Simulation summary

[r²SCAN] Cl-for-Al substitution at the Σ5 (210)[001] symmetric tilt grain boundary in NiAl of CsCl type, substituted for the most compressed Al atom, one solute atom per 0.73 nm² of grain boundary (remark: not checked against measurements): segregation energy relative to a substitutional site in bulk NiAl (negative = favorable segregation) = -0.30 eV